Computed values

When Pd6 Rh1 Ta1 [I4/mmm] is calculated with DFT (r2SCAN), the real part of the dielectric constant at a wavelength of 633 nm is -7.6 and the optical dielectric constant (imaginary part, 633 nm) is 34. We ran DFT (r2SCAN) on HP-RbB₃O₅ and found that its E_hull is 11 meV per atom, its cohesive energy is 6.30 eV per atom and its crystal density is 3.37 g/cm3. When Ir1 Mn2 Si1 [F4̄3m] is calculated with DFT (r2SCAN), the spectral reflectance R(λ) at 450 nm is 45 %, the spectral reflectance R(λ) at 550 nm is 51 %, the spectral reflectance R(λ) at 633 nm is 46 % and the spectral reflectance R(λ) at 650 nm is 47 %. When La2IrCuAs2O2 [P-4m2] is calculated with DFT (r2SCAN), the single-crystal elastic constant C11 is 174 GPa, the single-crystal elastic constant C12 is 61.1 GPa, the single-crystal elastic constant C13 is 71.5 GPa, the single-crystal elastic constant C33 is 111 GPa, the single-crystal elastic constant C44 is 32.6 GPa and the single-crystal elastic constant C66 is 41.2 GPa. When Br8 Mn1 Na2 Sr1 [P2/m] is calculated with r2SCAN+U+rVV10, the μ0M is 0.099 T. When Au3 Ga4 Sn1 Sr2 [P4̄m2] is calculated with DFT (r2SCAN), the atomic volume is 22 Å3/atom. We ran r2SCAN+rVV10 on I12 Np1 Se2 [R3̄m] and found that its principal component of the electric field gradient at the selenium site is -19.5 ×10²¹ V/m² and its asymmetry parameter η of the Se EFG tensor is 0.00. We ran DFT (r2SCAN) on Ga1 La2 Ni1 Si2 [Imm2] (remark: metallic, and in good metals electrons carry most of the heat) and found that its Pugh's ratio B/G is 1.78, its longitudinal elastic wave velocity (vl) is 5.13 km/s, its transverse speed of sound is 2.91 km/s, its mean sound velocity vm is 3.23 km/s, its Debye characteristic temperature is 346 K and its κ_min is 0.79 W/m-K. When Ho1 Ni5 Si3 [Pnma] is calculated with DFT (r2SCAN), the atomic volume is 13 Å3/atom. When C1 Ga1 Mo2 [R3m] is calculated with DFT (r2SCAN), the E_form is -0.1 eV per atom. When Ag3 La2 Mg6 [P6̄2m] is calculated with DFT (r2SCAN), the shortest Mg–Ag distance is 2.69 Å and the shortest La–Ag distance is 3.42 Å. We ran r2SCAN+U+rVV10 on W6PCl17 [C2] and found that its atomic volume is 24 Å3/atom. We ran DFT (r2SCAN) on Hf2CTe [R3m] and found that its E_form is -0.9 eV per atom. We ran DFT (r2SCAN) on Mg11 Pt8 Y17 [Pmmm] and found that its shortest Y–Pt distance is 2.81 Å, its shortest Mg–Pt distance is 3.05 Å, its shortest Mg–Mg distance is 3.07 Å and its shortest Y–Mg distance is 3.26 Å. When F6 Hg1 Sr1 [R3̄m] is calculated with DFT (r2SCAN), the mn* parallel to the (001) plane is 7.4 mₑ and the me* along c is 3.9 mₑ. We ran DFT (r2SCAN) on Co3 Fe1 [P4/nmm] and found that its μ0M is 2.22 T and its spin polarisation P(EF) is -63 %. When Ag1 Cl5 Cu1 K1 [C2/c] is calculated with r2SCAN+U+rVV10, the largest spin magnetic moment in an atom-centered sphere is 0.54 μB and the ΔE (lowest non-altermagnetic order minus lowest altermagnetic order) is -41 meV per magnetic atom. When Au4 Ge1 In2 [P1̄] is calculated with DFT (r2SCAN), the 4s orbital population per Ge atom (occupied states) is 1.6, the normalized first moment of the occupied Ge 4s projected density of states about EF is -8.44 eV, the 4p orbital population per Ge atom (occupied states) is 2.8 and the normalized first moment of the occupied Ge 4p projected density of states about EF is -3.67 eV. When In2 Sc1 Y1 [P4/mmm] is calculated with DFT (r2SCAN), the Y 4d partial density of states at the Fermi level per eV per Y atom is 0.71, the Sc 3d partial density of states at the Fermi level per eV per Sc atom is 1.03, the In 5s partial density of states at the Fermi level per eV per In atom is 0.032 and the In 5p partial density of states at the Fermi level per eV per In atom is 0.24. We ran DFT (r2SCAN) on recoil-free γ-ray resonance absorption by tin-119 in C1 O1 Sn2 Ti4 [P3̄m1] and found that its Sn Mössbauer isomer shift with respect to CaSnO₃ or SnO₂ is 2.02 mm/s, its Sn quadrupole splitting is 2.29 mm/s, its principal component of the electric field gradient at the tin site is -27.6 ×10²¹ V/m² and its asymmetry parameter η of the Sn EFG tensor is 0.00. We ran DFT (r2SCAN) on Au1 Cd2 La1 Pt1 [I4mm] and found that its width of the energy range where the principal components of Re ε differ in sign is 0.00 eV and its average imaginary part of the interband relative permittivity (800–2500 nm) is 39. We ran r2SCAN+U on Fe2Ti3Nb(PO4)6 [P1] and found that its 3d orbital population per Fe atom (occupied states) is 6.2, its VBM-referenced center of mass of the occupied Fe 3d partial DOS is -4.49 eV, its 3d orbital population per Ti atom (occupied states) is 2.0, its VBM-referenced center of mass of the occupied Ti 3d partial DOS is -4.72 eV, its 4d orbital population per Nb atom (occupied states) is 2.8 and its VBM-referenced center of mass of the occupied Nb 4d partial DOS is -5.76 eV. When Hf4PN3 [P63/mmc] is calculated with DFT (r2SCAN), the mean Bader basin volume V_Bader of Hf is 11.7 Å3, the mean Bader basin volume V_Bader of P is 19.9 Å3 and the mean Bader basin volume V_Bader of N is 12.4 Å3. When C4 Fe3 Na1 O12 [R32] is calculated with r2SCAN+U, the 3d orbital population per Fe atom (occupied states) is 6.0, the normalized first moment of the occupied Fe 3d projected density of states about EF is -4.94 eV, the 2p orbital population per C atom (occupied states) is 1.4, the normalized first moment of the occupied C 2p projected density of states about EF is -7.88 eV, the 2p orbital population per O atom (occupied states) is 4.9 and the normalized first moment of the occupied O 2p projected density of states about EF is -5.07 eV.